Computed values

MoReTe4 in P-6m2 | LDA (remark: doubtful: it includes the strain energy of another functional's geometry) | formation energy from the elements -0.04 eV atom⁻¹